crystal, case, theory, remark, ¹⁷O quadrupolar coupling constant C_Q [MHz], EFG tensor asymmetry
non-crystalline InGaZnO4 formed by cooling at 270 kelvin per picosecond, "O atom (bonded to 1 Ga and 3 Zn; 3.25 Å from the defect) at an O vacancy holding one H (charge +1; as H on metal; the missing O was bonded to 2 In and 2 Zn; nearest metals In at 1.9 Å, In at 2.4 Å, Zn at 2.8 Å, Zn at 2.8 Å and Zn at 3.0 Å)", r²SCAN, such values missed their lab check; a learned potential made the glass, 3.03, 0.66